Simulation summary

With SOGGA11, we obtain for B$_2$PAs in P$\bar{4}$m2 (at 8 gigapascals) a lowest zone-centre optic mode frequency (negative when imaginary) of 231.4 1/cm.